DFT results

According to r2SCAN on HSE06 geometries, the (Fe(i) + Zn(Si)) complex in diamond cubic Si (Fd-3m, No. 227) (charge -1, spin 3/2, about C3v symmetry, nucleus: Si with 4 Si at 2.35 to 2.36 Å, 4.61 Å from the atom with the most spin, mean of 3 alike) (remark: the isotropic part lacks core polarization) has a ²⁹Si Fermi contact term of -2.36 MHz and an anisotropic part b of the silicon-29 hyperfine interaction (where A∥ = a + 2b) of -0.39 MHz.